Computed values

| Crystal | Theory | Remark | Result |
|---|---|---|---|
| rhombohedral Ag3AsS3(11-20) on top of tetragonal MgF2(110) | r2SCAN+rVV10 | - | work of separation 0.596 J/m²; shortest distance across 2.39 Å; interface dipole -0.318 eV |
| cubic Rh(110) on top of tetragonal CuAlS2(110) | r2SCAN+rVV10 | this method failed a lab check: work of separation | work of separation 2.49 J/m² |